First-principles data

BaSb2 (P21/m) | r2SCAN+rVV10 | opaque-surface solar absorptance α_sol: 58 % | T_vis of a 10 nm film: 31 % | spectral width of the indefinite-permittivity range: 0.00 eV | absorptive part ε2 of the interband dielectric function averaged from 800 to 2500 nm: 9.7
Cr2(CN2)3 (R-3c) | r2SCAN shifted to the HSE06 gap | refractive index for 589 nm light polarised normal to the c axis: 2.09 | index of refraction for c-polarized light (589 nm): 3.47